* tetragonal GaInCdTe₄ [I-4, tetragonal]: DFT-PBEsol volumetric mass density 5.866 g/cm^3, mean nearest-neighbour (NN) spacing 2.687 Å, cell length a 6.124 Å, unit-cell edge length c 12.19 Å, mean bond length between the Cd site and its 4 nearest neighbours 2.822 Å
* Ti6C [P-31m]: DFT-HSE06 mean atomic volume 15.6 Å^3/atom
* rhombohedral RhLuH₆ [R-3m, rhombohedral]: DFT (LDA) mean atomic volume 7.4 Å^3/atom
* rhombohedral LaK₂RbBr₆ [R3, rhombohedral]: M05 theoretical band-gap energy 6.60 eV
* rhombohedral ordered AlP₀.₂As₀.₆Sb₀.₂ [R3m, rhombohedral]: DFT-r2SCAN mean atomic volume 23.6 Å^3/atom
* tetragonal Ga₂AgLiTe₄ [I-4, tetragonal], uniaxially strained by +1.2% along [110]: PBEsol+D3(BJ) theoretical minimum direct energy gap 0.993 eV
* tetragonal Zn₂ZrCd [P4/mmm, tetragonal]: DFT (LDA) (remark: doubtful: it includes the strain energy of another functional's geometry) formation energy per atom -0.14 eV/atom
* orthorhombic CuNiRuTa [Pmmm, orthorhombic]: LAK DOS within ~0.2 eV of E_F 0.234 states/eV per atom, Fermi-surface average of v_F 3.758 10⁵ m/s